First-principles data

clean Si(111)-2×2 with adatoms, band of the Si-Si stretch of SiH2 bonded to C and Si (mixed with the motion of the slab's own bonds; one mode per cell) at the reacting site after the step SiH3CH3(g) → SiH2CH3* + H* (at an adatom and the nearest rest atom (bare Si and bare Si)), in-plane cell area of 1.5 nm²
functional: r2SCAN+rVV10
remark: the product may have lower forms
harmonic frequency: 449 cm^-1
harmonic freq. (deuterated, H → D): 439 cm^-1

gaseous CClBrI⁺, singlet, cation of: bromochloroiodomethyl radical
functional: ωB97X-D3(BJ)
harmonic wave number ν̃ of vibration 1 of 6 in order of increasing energy: 168 cm^-1
harmonic wave number ν̃ of vibration 2 of 6 in order of increasing energy: 220 cm^-1
harmonic wave number ν̃ of vibration 3 of 6 in order of increasing energy: 378 cm^-1
harmonic wave number ν̃ of vibration 4 of 6 in order of increasing energy: 438 cm^-1
harmonic wave number ν̃ of vibration 5 of 6 in order of increasing energy: 899 cm^-1
harmonic wave number ν̃ of vibration 6 of 6 in order of increasing energy: 1012 cm^-1

Ge, C_i center, at the measured lattice, charge 0, Cs symmetry, local vibrational mode: the 3rd highest of 3
functional: RPBE
remark: the ground state's spin is unsure
vibrational wavenumber in the harmonic approximation using a cell with 64 sites and a single k point: 323 cm^-1

GaN, O_i center, charge 0, Cs symmetry, local vibrational mode: the 2nd highest of 3, in a phonon gap
functional: RPBE at r2SCAN's lattice
remark: its lab check passed, but had no case like this
harmonic vibrational frequency: 441 cm^-1

ZnO, Na_Zn-H_i complex, charge 0, Cs symmetry, local vibrational mode: the 2nd highest of 4, a bend or wag of H across its bond to O
functional: r2SCAN
harmonic vibrational frequency: 883 cm^-1
harmonic frequency with the defect's H replaced by D: 641 cm^-1

amorphous SiO2 with 4.1 OH/nm², band of the bend of OH bonded to Si (the lower in wavenumber of 2 such; one mode per cell) at the reacting site before the step O-H* + O-Hf(NEtMe)3* → (O)2Hf(NEtMe)2* + HNEtMe (earlier: Hf(NEtMe)4 binds at O-H and loses NEtMe as HNEtMe), in-plane cell area of 1.5 nm²
functional: r2SCAN+rVV10
remark: such values missed their lab check in r2SCAN+rVV10; one small patch, and a learned potential made the glass
harmonic frequency: 952 cm^-1

AlN, B_Al-H_i complex, charge -1, Cs symmetry, local vibrational mode: the 3rd highest of 5, a bend or wag of H across its bond to B
functional: PBEsol at r2SCAN's lattice
harmonic vibrational frequency: 1418 cm^-1

Si0.5Ge0.5(100)-(2×1):H (one H bonded to each dimer atom), band of the Si-H stretch of SiH bonded to two Ge and Si (mixed with the Si-H stretch of SiH bonded to three Ge; 2 modes per cell) at the reacting site before the step Si-H* + Hf(NMe2)4 → Si-Hf(NMe2)3* + HNMe2, in-plane cell area of 1.2 nm²
functional: rev-vdW-DF2
remark: one random arrangement of the alloy
intensity-weighted average harmonic wavenumber: 2080 cm^-1

monoclinic ZrO2 [P2_1/c, #14], Si_Zr-H_i complex, charge +1, C1 symmetry, local vibrational mode: the 3rd highest of 6, mainly a stretch of O-Si
functional: r2SCAN
remark: its lab check passed, but had no case like this
harmonic vibrational frequency: 943 cm^-1
harmonic wavenumber for ²⁸Si → ³⁰Si isotopic substitution at the Si atom of the defect: 932 cm^-1
ω_harm (¹⁶O→¹⁸O, one O at 1.62 Å from defect Si): 920 cm^-1

fluorinated hexagonal La2O3(0001), with 15.0 F per nm², band of the La-F stretch of F bonded to three La (one mode per cell), in-plane cell area of 1.2 nm²
functional: PBEsol
remark: such values missed their lab check in r2SCAN+rVV10; one of several forms of this termination; less sure, as it couples to atoms that were held
harmonic frequency: 354 cm^-1

hydroxylated monoclinic HfO2(-111), with 2.3 terminal OH and 2.3 bridging OH per nm², band of the rock of CH3 bonded to C (mixed with the twist of CH2 bonded to C and Zn; wag of CH2 bonded to C and Zn; the lower in wavenumber of 2 such; 2 modes per cell) at the reacting site after the step O-H* + ZnEt2 → O-ZnEt* + C2H6, 1.3 nm² cell
functional: rev-vdW-DF2
remark: such values missed their lab check in r2SCAN+rVV10; the product may have lower forms
intensity-weighted average harmonic wavenumber: 917 cm^-1

monoclinic HfZrO4 [Pc, #7], C_O-H_i complex, polar orthorhombic phase, Hf and Zr in alternate (001) planes, charge +1, at a 3-fold site of O, C1 symmetry, local vibrational mode: the 2nd highest of 4, a bend or wag of H across its bond to C
functional: PBEsol at r2SCAN's lattice
remark: the structure may be metastable in r2SCAN
harmonic vibrational frequency: 1187 cm^-1

hydroxylated rutile SnO2(110), with 4.7 terminal OH and 4.7 bridging OH per nm², band of the bend of OH bonded to two Sn (the lower in wavenumber of 2 such; 6 modes per cell), 1.3 nm² cell
functional: PBEsol
remark: such values missed their lab check in r2SCAN+rVV10
intensity-weighted average harmonic wavenumber: 1112 cm^-1

4H-SiC, B_Si-V_C complex, 4H polytype, charge -1, C1 symmetry, local vibrational mode: the highest of 2, mostly of atoms other than the defect's B, in a phonon gap
functional: RPBE at r2SCAN's lattice
remark: its lab check passed, but had no case like this
harmonic vibrational frequency: 702 cm^-1

bixbyite In2O3, C_O-N_O complex, charge +3, C1 symmetry, local vibrational mode: the 2nd highest of 7
functional: r2SCAN
remark: its lab check passed, but had no case like this
harmonic vibrational frequency: 1204 cm^-1
harmonic wavenumber after ¹⁴N → ¹⁵N isotopic substitution at the defect N atom: 1202 cm^-1
harmonic vibrational wavenumber after ¹²C → ¹³C isotopic substitution of the defect's C: 1171 cm^-1
ω_harm (¹⁶O→¹⁸O, one O at 1.32 Å from defect C): 1191 cm^-1

gaseous SCl3⁺, singlet, cation of: sulfur trichloride
functional: ωB97X-D3(BJ)
harmonic wave number ν̃ of vibration 1 of 6 in order of increasing energy: 212 cm^-1
harmonic wave number ν̃ of vibration 2 of 6 in order of increasing energy: 212 cm^-1
harmonic wave number ν̃ of vibration 3 of 6 in order of increasing energy: 289 cm^-1
harmonic wave number ν̃ of vibration 4 of 6 in order of increasing energy: 559 cm^-1
harmonic wave number ν̃ of vibration 5 of 6 in order of increasing energy: 591 cm^-1
harmonic wave number ν̃ of vibration 6 of 6 in order of increasing energy: 592 cm^-1

hydroxylated MgO(111), with 13.1 bridging OH per nm², band of the bend of OH bonded to three Mg (6 modes per cell) at the reacting site after the step O-H* + MoO2Cl2 → O-MoO2Cl* + HCl, 0.9 nm² cell
functional: PBEsol
remark: such values missed their lab check in r2SCAN+rVV10; the product may have lower forms; less sure, as it couples to atoms that were held
intensity-weighted average harmonic wavenumber: 698 cm^-1

beta-Ga2O3 [C2/m], Ca on Ga's site next to interstitial H, charge 0, at a 6-fold site of Ga, C1 symmetry, local vibrational mode: the 3rd highest of 3, a bend or wag of H across its bond to O
functional: HSE06 at r2SCAN's lattice
vibrational wavenumber in the harmonic approximation using a cell with 80 sites and a single k point: 956 cm^-1

gaseous PF2Cl⁻, doublet, anion of: chlorodifluorophosphine
functional: ωB97X-D3(BJ)
harmonic wave number ν̃ of vibration 1 of 6 in order of increasing energy: 89 cm^-1
harmonic wave number ν̃ of vibration 2 of 6 in order of increasing energy: 146 cm^-1
harmonic wave number ν̃ of vibration 3 of 6 in order of increasing energy: 190 cm^-1
harmonic wave number ν̃ of vibration 4 of 6 in order of increasing energy: 381 cm^-1
harmonic wave number ν̃ of vibration 5 of 6 in order of increasing energy: 610 cm^-1
harmonic wave number ν̃ of vibration 6 of 6 in order of increasing energy: 806 cm^-1

β-Si3N4(0001) functionalized with NH2 at 6.0/nm² and NH at 6.0/nm², band of the antisymmetric C-H stretch of CH3 bonded to C (6 modes per cell) at the reacting site after the step N-H* + Hf(NEtMe)4 → N-Hf(NEtMe)3* + HNEtMe, in-plane cell area of 1.5 nm²
functional: rev-vdW-DF2
remark: such values missed their lab check in r2SCAN+rVV10; the product may have lower forms
intensity-weighted average harmonic wavenumber: 3002 cm^-1

Ru(0001) with no preadsorbed species, band of the antisymmetric C-H stretch of CH3 bonded to N (the higher in wavenumber of 2 such; 7 modes per cell) at the reacting site after the step Hf(NMe2)4 → Hf(NMe2)3* + NMe2*, in-plane cell area of 1.0 nm²
functional: r2SCAN+rVV10
remark: such values missed their lab check in r2SCAN+rVV10; the product may have lower forms
intensity-weighted average harmonic wavenumber: 3002 cm^-1
anharmonic wavenumber ν̃_anh (Morse approximation): 2861 cm^-1
harmonic freq. (deuterated, H → D): 2222 cm^-1

gaseous RhF3, name: rhodium trifluoride
functional: ωB97X-D3(BJ)
harmonic wave number ν̃ of vibration 1 of 6 in order of increasing energy: 91 cm^-1
harmonic wave number ν̃ of vibration 2 of 6 in order of increasing energy: 178 cm^-1
harmonic wave number ν̃ of vibration 3 of 6 in order of increasing energy: 203 cm^-1
harmonic wave number ν̃ of vibration 4 of 6 in order of increasing energy: 617 cm^-1
harmonic wave number ν̃ of vibration 5 of 6 in order of increasing energy: 685 cm^-1
harmonic wave number ν̃ of vibration 6 of 6 in order of increasing energy: 704 cm^-1

InP, P_In center, charge +2, Td symmetry, local vibrational mode: the highest of 2 found about its light atoms, 3-fold degenerate
functional: PBEsol at r2SCAN's lattice
remark: further local modes may be missing
vibrational wavenumber in the harmonic approximation using a cell with 64 sites and a single k point: 373 cm^-1

bare Co(0001), band of the antisymmetric C-H stretch of CH3 bonded to C (2 modes per cell) at the reacting site after the step EtSH → SEt* + H* (EtSH dissociates at a bond to H), 0.8 nm² cell
functional: PBEsol
remark: such values missed their lab check in r2SCAN+rVV10; the product may have lower forms
intensity-weighted average harmonic wavenumber: 3023 cm^-1

gaseous ZrOI, name: iodooxozirconium
functional: ωB97X-D3(BJ)
harmonic wave number ν̃ of vibration 1 of 3 in order of increasing energy: 136 cm^-1
harmonic wave number ν̃ of vibration 2 of 3 in order of increasing energy: 251 cm^-1
harmonic wave number ν̃ of vibration 3 of 3 in order of increasing energy: 998 cm^-1

gaseous PBr2⁺, singlet, cation of: phosphorus dibromide
functional: ωB97X-D3(BJ)
harmonic wave number ν̃ of vibration 1 of 3 in order of increasing energy: 158 cm^-1
harmonic wave number ν̃ of vibration 2 of 3 in order of increasing energy: 496 cm^-1
harmonic wave number ν̃ of vibration 3 of 3 in order of increasing energy: 536 cm^-1

Mo(110) with no preadsorbed species, band of the symmetric Mo-N stretch of NH2 bonded to two Mo (mixed with the skeletal bend at Mo bonded to 10 Mo and N; one mode per cell) at the reacting site after the step NH3 → NH2* + H* (NH3 dissociates at a bond to H), in-plane cell area of 1.1 nm²
functional: r2SCAN+rVV10
remark: such values missed their lab check in r2SCAN+rVV10; the product may have lower forms
harmonic frequency: 522 cm^-1
harmonic freq. (deuterated, H → D): 494 cm^-1

sapphire (Al2O3), Si_Al-H_i complex, charge 0, C1 symmetry, local vibrational mode: the 3rd highest of 3, a bend or wag of H across its bond to Si
functional: r2SCAN
remark: the structure may be metastable in r2SCAN
harmonic vibrational frequency: 1174 cm^-1
harmonic frequency with the defect's H replaced by D: 905 cm^-1
harmonic wavenumber for ²⁸Si → ³⁰Si isotopic substitution at the Si atom of the defect: 1174 cm^-1